Calculated properties

[DFT-r2SCAN] Nb₂WTiO₈ (space group No. 6), biaxially strained by +1.6% in the (001) plane: cell volume per atom = 11 Å^3/atom
[DFT-PBE] HgZn₂Sn₃P₆ (space group No. 115), (001)-plane biaxial strain: +3%, cell clamped out of plane: E(ε) − E(0) = 17.66 meV per atom, ⟨σ_∥⟩ (tension positive) = 3.684 GPa